1. magnesium metagermanate (C2/m), biaxial ε_∥ = -1%, (001) plane: PBEsol (remark: doubtful) hole effective mass (harmonic mean over directions) 2.815 mₑ
2. GeMnSc₂Te₅ (P3m1): PBEsol (remark: doubtful: it includes the strain energy of another functional's geometry) formation energy -0.67 eV atom⁻¹
3. MoRu₅ (Cm): PET-OMat-S (machine-learned potential) formation energy -0.01 eV atom⁻¹
4. SSeW, isolated sheet, isotropic in-plane strain of +1.6%: CHGNet 0.3.0 (machine-learned potential) lowest q = 0 optical phonon frequency ν_opt (minus sign if imaginary) 156.4 cm⁻¹
5. O₅SnW (Amm2): HSE03 computed energy gap 1.01 eV
6. KSn₂ (Fd3̄m), in the KBi₂ lattice: PBE (remark: doubtful) DOS within ~0.2 eV of E_F 0.994 states/eV per atom
7. IrPt₃Si₄ (Pm): PET-MAD-S 1.6 (machine-learned potential) formation energy -0.73 eV atom⁻¹
8. osmium (P6₃/mmc), biaxial ε_∥ = +1%, (112̄0) plane: PBE (remark: without LO-TO splitting) top zone-centre optical mode 199 cm⁻¹
9. MoN₆W₅ (P3m1): PBEsol atomic volume 11.6 Å^3/atom
10. In₂SSe (R3m): PBE+D3 atomic volume 28.3 Å^3/atom
11. HfIn₂MgO₆ (P3̄m1), under uniaxial strain of +2.25% in the [112̄0] direction: r2SCAN+D3(BJ)-ATM computed energy gap 1.94 eV
12. BrCuHgS (Pmma), (100) biaxial strain, ε_∥ = +3%, ε_⊥ = 0: PBE (remark: doubtful) hole effective mass (harmonic mean over directions) 1.104 mₑ
13. As₈CrNi (P3̄1c): PBE atomic volume 18.3 Å^3/atom
14. AlGa₅N₆ (P31m), (0001) biaxial strain, ε_∥ = +1.5%, ε_⊥ = 0: HSE06@PBE computed energy gap 3.08 eV
15. KLaO₆Ru₂ (Amm2), (001) biaxial strain, ε_∥ = +3.6%, ε_⊥ = 0: PBEsol computed energy gap 0.00 eV
16. h-boron nitride, biaxial ε_∥ = -2%, (0001) plane: HSE06@PBE computed energy gap 4.98 eV; vs experimental value: unstrained BN (hexagonal, P63/mmc): band gap 6.0 eV (direct)